When the reaction O-H* + PH3 → O-PH2* + H2 on methylated amorphous SiO2 (a model of SiOCH), with 2.8 Si-CH3 and 1.4 OH per nm² (1.45 nm² cell) is calculated with r²SCAN+rVV10 (remark: one patch of a glass that a learned potential made; the slab may have a lower form), the P–O bond length of the newly formed bond in the product is 1.65 Å.
When an O atom (bonded to 1 In and 3 Zn; 3.35 Å from the defect) at interstitial H (charge +1; as a hydroxyl; nearest metals In at 2.3 Å, Zn at 2.5 Å, In at 2.6 Å, Zn at 3.0 Å and In at 3.1 Å) in In-Ga-Zn oxide (amorphous, 2:1:3 metal atomic ratio) is calculated with DFT-r2SCAN (remark: not checked against measurements; a learned potential made the glass; without the cell's charged background, about 0.2 eV higher per unit of positive charge; with the core hole its sign may differ), the initial-state contribution to the O 1s binding energy shift from the average over O atoms in the defect-free film is -0.28 eV and the initial-state O 1s core-level shift (CLS) from the same atom's binding energy in the pristine structure is 0.12 eV.
We ran r²SCAN+rVV10 on rock salt GaN with Ca on 25% of the cation sites and Ti on 25% of the cation sites (stress-free, one quasi-random Ga24Ca12Ti12N48 cell) (remark: not checked against measurements) and found that its lattice parameter a is 4.453 Å.
When Co migration by the vacancy mechanism in Ti2AlN in P63/mmc (on Al's site, paired with a vacancy of Al) is calculated with DFT-r2SCAN, the cobalt Bader net charge in the minimum-energy state is -1.30 e, the magnetic moment of Co in the lowest-energy state is 1.75 μ_B, the ΔV_rel (ground state) is -2.9 Å3, the shortest Co–Ti interatomic distance in the most stable configuration is 2.75 Å and the shortest Co–Al interatomic distance in the most stable configuration is 2.82 Å.
When the reaction HBr* → Br* + H* on Si-terminated C54-TiSi2(111) precovered with 8.8 Br per nm² (1.36 nm² cell) is calculated with RPBE//rev-vdW-DF2 (remark: the layer has a lower arrangement that the search missed; the surface itself rearranges; the layer rearranges into a higher form than its reference, and a lower one may exist; the search may have missed a lower arrangement of the layer; may include a further rebuilding of the surface; the layer is metastable), the energy of the activated complex relative to the reactant in the gas phase is 1.32 eV.
When the reaction Ti(CH3)(NH3)Cl3* → Ti(CH3)Cl3* + NH3* on N/Ti-terminated TiN(100) is calculated with harmonic transition-state theory on RPBE//rev-vdW-DF2 (remark: only an estimate, as no saddle converged), the base-10 logarithm of the forward reaction rate constant in s⁻¹ at 200 °C is 10.2, the base-10 logarithm of the forward reaction rate constant in s⁻¹ at 300 °C is 11.0 and the base-10 logarithm of the forward reaction rate constant in s⁻¹ at 400 °C is 11.6.
When tetragonal (P42/nmc) ZrO2 with Sc on 6.25% of the cation sites, compensating vacancies on 1.56% of the O sites and uncompensated vacancies on 1.56% of the O sites (stress-free, one quasi-random Zr30Sc2O62 cell) is calculated with DFT-r2SCAN (remark: not checked against measurements), the mean optical dielectric constant is 5.23.
When t-phase HfO2 (P42/nmc) with 6.25% Al (cation-site basis) and 1.56% compensating O vacancies (O-site basis) (clamped to the polar phase's (111) plane at +3% biaxial strain, in its own lowest orientation, one quasi-random Hf30Al2O63 cell) is calculated with DFT (LDA) (remark: not checked against measurements; the tetragonal cell is distorted, and is tetragonal only on average), the shortest pseudocubic lattice parameter is 5.028 Å, the length of the middle pseudocubic axis is 5.038 Å and the longest pseudocubic axis is 5.164 Å.